[PBEsol on HSE06 geometries] wurtzite gallium(III) nitride, nearest-neighbor B_Ga–Mn_Ga pair, charge 0, spin 2, about C1 symmetry, nucleus: Ga with 4 N at 1.93 to 1.99 Å, 3.12 Å from the atom with the most spin (remark: the isotropic part lacks core polarization): ⁶⁹Ga isotropic hyperfine coupling = 15.7 MHz, ⁶⁹Ga anisotropic hyperfine parameter b (A∥ = a + 2b) = 1.23 MHz